Q: What does HISS give for the (10-10) α-gallium(III) fluoride surface (4.3-Å-thick slab) (remark: doubtful: the cells may differ in a second way, such as a distortion that only some of them made, so their differences needn't come from the stated change)?
A: The calculated minimum direct band gap is 8.377 eV.
Experimentally, bulk GaF3 (rhombohedral, R-3c) has a band gap of 9.6 eV.